DFT results

Compound; Space group; Functional; Remark; Mixing enthalpy with respect to P2/m K2SnHfSe4 and P2/m K2SnHfTe4 [meV/atom]
K2SnHfTeSe3; Pm; LDA; doubtful: it includes the strain energy of another functional's geometry; 10.42